DFT results

tetragonal WIr (P4/nmm) | r2SCAN | average DOS within approximately ±0.2 eV of the Fermi level: 0.660 states/eV per atom
trigonal Ga₂AlN₂P (P3m1) | r2SCAN | average DOS within approximately ±0.2 eV of the Fermi level: 0.059 states/eV per atom